DFT results

Al2AsSb [Pmm2]
functional: DFT (PBEsol)
volume per atom: 26.0 Å³/atom